| Crystal | Space group | System | Method | Remark | Result |
|---|---|---|---|---|---|
| AuCa₃Ge₂In₃ | P31m | neutral Au-on-Ge antisite defect (Au_Ge), 27-atom simulation cell | MS1 | - | density of states within about 0.4 eV of the Fermi level 0.273 states/eV per atom |
| NaCl-type MnN | - | H on the N site (H_N), substitution level 1/16 | HISS | not the ground state | density of states within about 0.4 eV of the Fermi level 0.135 states/eV per atom; spin polarisation near the Fermi level 99.86 %; net spin moment of the cell 66 μB; largest spin moment on one atom 4.265 μB |